First-principles data

According to GGA-PBEsol, substitutional silicon on the germanium site (Si_Ge) (next to 2 Ge, 5 Hf and 4 Mo) in Hf5Mo5Ge6 (P321, No. 150) (1 out of 12) has an electronic density of states near the Fermi level (within about 0.4 eV) of 0.667 states/eV per atom. At the r2SCAN+rVV10 level, SnGeSe3 (P-31m) shows an electronic density of states near the Fermi level (within about 0.4 eV) of 0.346 states/eV per atom. According to HSE, MgYCu (C2/m, No. 12) has an electronic density of states near the Fermi level (within about 0.4 eV) of 0.569 states/eV per atom. According to HLE17, a neutral vacant molybdenum site (Vac_Mo) (site 3 of 4) in Zr4Mo4CN7 (Pm, No. 6) (32-atom simulation cell) has an electronic density of states near the Fermi level (within about 0.4 eV) of 0.397 states/eV per atom. According to HSE03, MgTi4S8 (R-3m, No. 166) has an electronic density of states near the Fermi level (within about 0.4 eV) of 0.367 states/eV per atom. At the GGA-PBEsol level, substitutional tungsten on the niobium site (W_Nb) in Cu3Nb2O8 (P-1, No. 2) (1 out of 4) (remark: not the ground state) shows an electronic density of states near the Fermi level (within about 0.4 eV) of 0.279 states/eV per atom, a spin polarization near EF of -52.06 %, a net μ_spin per cell of 4.99 μ_B and a maximum atom-resolved spin moment of 0.575 μ_B. According to r²SCAN, MgLa2Zn4In3 (C222, No. 21) has an electronic density of states near the Fermi level (within about 0.4 eV) of 0.363 states/eV per atom. According to LDA, Hf3Zr3GaBi2 (P-62m, No. 189) has an electronic density of states near the Fermi level (within about 0.4 eV) of 0.417 states/eV per atom. At the r²SCAN level, Th3P4-type La3Te4 shows an electronic density of states near the Fermi level (within about 0.4 eV) of 0.800 states/eV per atom. According to HSE, Cd substituting for Au in Y5Rh2Au (Fmmm) (1 in 4) has an electronic density of states near the Fermi level (within about 0.4 eV) of 0.680 states/eV per atom. At the GGA-PBEsol level, Zr6Al2InN3 (Cmcm, No. 63) shows an electronic density of states near the Fermi level (within about 0.4 eV) of 0.382 states/eV per atom and a mixing energy relative to Zr2InN and Zr2AlN in the P63/mmc structure of 4.801 meV atom⁻¹. At the optB88-vdW level, RuPt4Pd (P4/mmm, No. 123) shows an electronic density of states near the Fermi level (within about 0.4 eV) of 1.298 states/eV per atom. At the HSE level, Au substituting for Pd in TaPd (P4/nmm) (1 in 16) shows an electronic density of states near the Fermi level (within about 0.4 eV) of 0.420 states/eV per atom. According to r²SCAN, Lu substituting for Gd in GdCd2 (P6/mmm) (25% Lu) has an electronic density of states near the Fermi level (within about 0.4 eV) of 0.571 states/eV per atom, a spin polarization near EF of 16.49 %, a net μ_spin per cell of 23.46 μ_B and a maximum atom-resolved spin moment of 7.483 μ_B. At the r2SCAN+SOC level, Ni3InN (Pm-3m, No. 221) shows an electronic density of states near the Fermi level (within about 0.4 eV) of 0.392 states/eV per atom. According to r²SCAN, Pb substituting for Ga in Cr2GaC MAX phase (P63/mmc) (12.5% Pb) has an electronic density of states near the Fermi level (within about 0.4 eV) of 0.540 states/eV per atom, a spin polarization near EF of 18.61 % and a maximum atom-resolved spin moment of 2.061 μ_B. At the r²SCAN level, NiRh7Pd2 (C2, No. 5) shows an electronic density of states near the Fermi level (within about 0.4 eV) of 1.390 states/eV per atom, a spin polarization near EF of -3.11 %, a maximum atom-resolved spin moment of 1.009 μ_B and a mixing energy relative to Rh4Pd and Ni4Pd in the Immm structure of 15.30 meV atom⁻¹. At the MS-B86bl level, a neutral cobalt-on-niobium antisite defect (Co_Nb) in Nb3Co (Pm-3n, No. 223) (32-atom simulation cell) shows an electronic density of states near the Fermi level (within about 0.4 eV) of 1.041 states/eV per atom. At the r²SCAN level, CaMgGa2 (P4/mmm) shows an electronic density of states near the Fermi level (within about 0.4 eV) of 0.298 states/eV per atom. According to GGA-PBEsol, HfNi9Si2 (P4/mmm, No. 123) has an electronic density of states near the Fermi level (within about 0.4 eV) of 0.577 states/eV per atom. At the MS2 level, Rh3Pb (Fmmm, No. 69) shows an electronic density of states near the Fermi level (within about 0.4 eV) of 1.040 states/eV per atom. At the vdW-DF2 level, Hf2TaSSe5 (P3m1, No. 156) shows an electronic density of states near the Fermi level (within about 0.4 eV) of 0.284 states/eV per atom. According to GGA-PBEsol, a neutral vacant yttrium site (Vac_Y) (6-fold site) in Y3Se2 (R-3m, No. 166) (35-atom simulation cell) has an electronic density of states near the Fermi level (within about 0.4 eV) of 0.838 states/eV per atom. According to HSE06+D3(BJ), substitutional iodine on the selenium site (I_Se) (site 1 of 8) in Hf3Ta2S2Se8 (P1, No. 1) (1 out of 16) has an electronic density of states near the Fermi level (within about 0.4 eV) of 0.141 states/eV per atom. At the GGA-PBEsol level, ScNbBi (Fmmm) shows an electronic density of states near the Fermi level (within about 0.4 eV) of 0.751 states/eV per atom. At the MS0 level, a two-dimensional (2D) nanosheet of MnNb2S6 shows an electronic density of states near the Fermi level (within about 0.4 eV) of 0.237 states/eV per atom, a spin polarization near EF of -35.93 % and a maximum atom-resolved spin moment of 3.030 μ_B. At the BLYP level, Ti2VCN2 (I4/mmm) shows an electronic density of states near the Fermi level (within about 0.4 eV) of 0.447 states/eV per atom. At the OFR2 level, a potassium atom occupying a titanium lattice site in anti-rutile dititanium nitride (1 of 16 replaced) shows an electronic density of states near the Fermi level (within about 0.4 eV) of 0.603 states/eV per atom. At the HSE12s level, WTiC2 (Pmm2, No. 25) shows an electronic density of states near the Fermi level (within about 0.4 eV) of 0.487 states/eV per atom. According to LDA, PtAu2Sn3 (R-3c, No. 167) has an electronic density of states near the Fermi level (within about 0.4 eV) of 0.386 states/eV per atom. At the mBEEF level, a neutral Cu vacancy in MgCuIn4 (I4/mcm) (24-atom cell) shows an electronic density of states near the Fermi level (within about 0.4 eV) of 0.337 states/eV per atom. According to BLYP, La5In3 (I4/mcm) has an electronic density of states near the Fermi level (within about 0.4 eV) of 1.272 states/eV per atom.